Simulation summary

| Formula | Symmetry | Functional | Calculated VBM–CBM gap [eV] | experimental value |
|---|---|---|---|---|
| RbNaTiO3 | Cmcm, no. 63 | r²SCAN+rVV10 | 4.07 | - |
| Y2IrGe4 | Amm2 | r2SCAN | 0.00 | - |
| K2PbCl6 | P21/c | HSE06 | 2.72 | - |
| CdFeI4 | I-4, no. 82 | r²SCAN+rVV10 | 0.84 | - |
| MnF2 | Pbcn | HSE06 | 4.86 | MnF2 (phase not stated): band gap 9.9 eV (polymorph uncertain) |
| brannerite-type MgV2O6 | C2/m, no. 12 | r2SCAN | 2.99 | - |
| Li5CuS3 | Imm2 | HSE06 | 3.46 | - |
| WNiP | P-62m, no. 189 | r2SCAN | 0.00 | - |
| α-Hg2MoO4 | C2/c, no. 15 | HSE06 | 2.66 | - |
| LiAuF4 | C2/c, no. 15 | G0W0 with spin-orbit coupling | 6.28 | - |
| LiPF6 | R-3, no. 148 | r²SCAN0 | 12.50 | - |
| Na2ThF6 | P-62m, no. 189 | HSE06 | 9.01 | - |
| Rh2VAl | Fm-3m, no. 225 | PBE | 0.00 | - |
| Tl6ThI10 | C2/m, no. 12 | HSE06 | 2.96 | - |
| SrAg3In2 | P6/mmm | r2SCAN | 0.00 | - |
| Sr3BeO4 | P-43m, no. 215 | r²SCAN+rVV10 | 0.92 | - |